Computed values

Pt4RhV5(110) surface [P4/mmm], 7.6 Å thick film by DFT (r2SCAN) -> avg. NN distance r_NN 2.582 Å, film thickness t from the outermost nuclear positions 5.682 Å, smallest interatomic separation 2.477 Å
Au2RbPSe4(010) surface [I222], 4.0 Å thick film by HISS (remark: doubtful: it includes the strain energy of another functional's geometry) -> surface formation energy 0.08 J/m2